r2SCAN+rVV10 run on amorphous SiO2 with 4.1 Si-CH3 per nm², etch step (*O)3Si(CH3) + HF(g) → (*O)3SiF + CH4(g) (HF replacing CH3), at a site where one Si atom starts bonded to O at 1.62, O at 1.64, O at 1.67, C at 1.85 Å, 1.45 nm² cell (remark: one patch of a glass that a learned potential made; one site of one small amorphous model) finished: Bader atomic charge of the reacting silicon atom in the transition-state structure = 3.27 e, Bader atomic charge of the reacting carbon atom in the transition-state structure = -0.67 e, Bader atomic charge of the reacting fluorine atom in the transition-state structure = -0.79 e, Bader atomic charge of the reacting hydrogen atom in the transition-state structure = 0.51 e
r2SCAN+rVV10 run on β-Si₃N₄(0001) with 6.0 × 10¹⁴ F/cm² and 6.0 × 10¹⁴ NH/cm², etch step (*N)2(*NH)SiF + H2O(g) → (*N)2SiF(OH)···*NH2 (H2O adding across the Si-N back bond (to *NH)), 1.50 nm² slab model (remark: charges from the smooth valence density) finished: AIM atomic charge of the reacting Si at the TS geometry = 3.16 e, AIM atomic charge of the reacting N at the TS geometry = -1.87 e, AIM atomic charge of the reacting O at the TS geometry = -1.39 e, AIM atomic charge of the reacting H at the TS geometry = 0.59 e